Computed values

| compound | space group | theory | result | experimental value |
|---|---|---|---|---|
| CaPd2As2 | No. 139 | r2SCAN meta-GGA | crystal density 7.06 g/cm3; energy relative to the most stable decomposition products 10 meV/atom; crystal binding energy relative to isolated atoms 4.00 eV/atom; density of states at the Fermi level 0.35 per eV per atom | - |
| Li2Ga3 | No. 127 | DFT (PBEsol) | crystal density 4.49 g/cm3; density of states at the Fermi level 0.28 per eV per atom | - |
| InGa2Se2S | No. 8 | r2SCAN+rVV10 | crystal density 4.88 g/cm3; energy relative to the most stable decomposition products 22 meV/atom; crystal binding energy relative to isolated atoms 3.55 eV/atom | - |
| LiRh2Sn | No. 225 | r2SCAN meta-GGA | crystal density 9.50 g/cm3; energy relative to the most stable decomposition products -135 meV/atom; crystal binding energy relative to isolated atoms 4.52 eV/atom; density of states at the Fermi level 0.30 per eV per atom | - |
| ordered Na0.5Li0.5BaSb | No. 31 | r2SCAN meta-GGA | crystal density 4.59 g/cm3; energy relative to the most stable decomposition products 20 meV/atom; crystal binding energy relative to isolated atoms 3.06 eV/atom | - |
| MgIr3B4 | No. 176 | r2SCAN+rVV10 | crystal density 12.72 g/cm3; energy relative to the most stable decomposition products 14 meV/atom; crystal binding energy relative to isolated atoms 6.55 eV/atom; density of states at the Fermi level 0.28 per eV per atom | - |
| YAlSiTe | No. 156 | r2SCAN meta-GGA | crystal density 4.31 g/cm3; energy relative to the most stable decomposition products 98 meV/atom; crystal binding energy relative to isolated atoms 4.44 eV/atom | - |
| BaHgS2 | No. 26 | r2SCAN+rVV10 | crystal density 6.01 g/cm3; energy relative to the most stable decomposition products -24 meV/atom; crystal binding energy relative to isolated atoms 3.68 eV/atom | density = 5.92 g/cm³ (measured density) |